According to MACE-MPA-0+D3(BJ) (machine-learned potential), Sc2TaNbO8 (I-4) (-3% biaxial strain in the (001) plane, other dimensions held) has an E(ε) − E(0) of 32.19 meV atom⁻¹ and a mean biaxial stress (tension positive) of -16.80 GPa. According to PBE+D3(BJ), MoReS2Te2 (P3m1) (-3% biaxial strain in the (0001) plane) (remark: doubtful) has an E(ε) − E(0) of 20.92 meV atom⁻¹. According to PET-OMAD-S+D3(BJ) (machine-learned potential), ordered In0.5Ga0.5Se (P-6m2) (+0.8% biaxial strain in the (0001) plane) has an E(ε) − E(0) of 0.949 meV atom⁻¹ and a mean biaxial stress (tension positive) of 0.742 GPa. According to PET-OMAD-S (machine-learned potential), TiGaAl (I41md) (+2% uniaxial strain along [001]) has an E(ε) − E(0) of 2.970 meV atom⁻¹ and a uniaxial stress (tension positive) of 3.088 GPa.